Simulation summary

Formula, Theory, Remark, ε(0)
a-Sb₆₀Te₁₉S₂₁, r2SCAN, a learned potential made the glass, 33.9
amorphous H48Si30C17N5 at 2.214 g/cm³, r2SCAN, a learned potential made the glass, 7.64
a-Si₀.₉B₀.₁O₁.₄₁₈N₀.₃₅₅, r2SCAN, a learned potential made the glass, 4.20
amorphous Hf56Ti33La11 oxide, r2SCAN, a learned potential made the glass, 22.3
amorphous Si oxynitride with 40% N, r2SCAN, a learned potential made the glass, 5.93
a-Si₀.₆₇B₀.₁₉Ba₀.₁₄O₀.₅₇₅N₀.₇₉₄, r2SCAN, a learned potential made the glass, 8.01
a-Si₀.₇₂Al₀.₂₂Zr₀.₀₆O₀.₄₃₆N₀.₉₇, r2SCAN, a learned potential made the glass, 9.16
amorphous 77.5SiO₂·11B₂O₃·4.6Al₂O₃·6.9CaO, r2SCAN, a learned potential made the glass, 4.53
amorphous 35.1Ta₂O₅·40.5BaO·24.3TeO₂, r2SCAN, a learned potential made the glass, 15.4
amorphous 57.4Al₂O₃·23MgO·6.6B₂O₃·13.1SiO₂, r2SCAN, a learned potential made the glass, 8.20
a-Si₀.₆₆Al₀.₃₄O₁.₀₁₂N₀.₅₄₅, r2SCAN, a learned potential made the glass, 6.87
amorphous 80.2SiO₂·11.4La₂O₃·8.4Al₂O₃, r2SCAN, a learned potential made the glass, 6.85
amorphous 33.3La₂O₃·42.7SrO·24ZrO₂, r2SCAN, a learned potential made the glass, 23.2
a-Ge₂₄Sb₂₀Se₅₆, r2SCAN, a learned potential made the glass, 19.3
amorphous 51.3ZrO₂·46.2TiO₂·2.6Bi₂O₃, r2SCAN, a learned potential made the glass, 28.2
amorphous Al65Ta29Hf6 oxide, r2SCAN, a learned potential made the glass, 12.0
amorphous Si54La40Sr6 oxide, r2SCAN, a learned potential made the glass, 12.3
a-Ge₁₅As₃₅Sb₂₀Te₃₀, r2SCAN, a learned potential made the glass, 27.7
"a-B₄₇N₄₇H₆ (at.%, ρ = 2.280 g/cm³)", r2SCAN, a learned potential made the glass, 5.93
a-(SnO₂)₀.₈₈₉(In₂O₃)₀.₁₁₁, r2SCAN, a learned potential made the glass, 14.3
a-Ge₁₁As₃₉Sb₁₁Te₃₉, r2SCAN, a learned potential made the glass, 23.8
a-As₃₃Te₃₀Se₃₇, r2SCAN, a learned potential made the glass, 20.7
amorphous 94.2SiO₂·5.8P₂O₅, r2SCAN, a learned potential made the glass, 4.09
amorphous Hf54Nb36Y10 oxide, r2SCAN, a learned potential made the glass, 21.6
amorphous 95.3TiO₂·4.7Nb₂O₅, r2SCAN, a learned potential made the glass, 30.6
amorphous 51.3SnO₂·28.7GeO₂·17.4WO₃·2.6Al₂O₃, r2SCAN, a learned potential made the glass, 11.3
a-Ge₁₅Sb₂₃Te₂₀Se₄₂, r2SCAN, a learned potential made the glass, 19.9
a-Si₀.₆₈Al₀.₁₉Zr₀.₁₃O₀.₅₈₆N₀.₈₇₉, r2SCAN, a learned potential made the glass, 8.94
amorphous 55TiO₂·45BaO, r2SCAN, a learned potential made the glass, 14.9
a-Ge₇Sb₃₉Te₅₄, r2SCAN, a learned potential made the glass, 34.3
amorphous 68.4SiO₂·19.7K₂O·6.6P₂O₅·5.3B₂O₃, r2SCAN, a learned potential made the glass, 5.54
amorphous 72.2Al₂O₃·13Ta₂O₅·14.8ZrO₂, r2SCAN, a learned potential made the glass, 11.2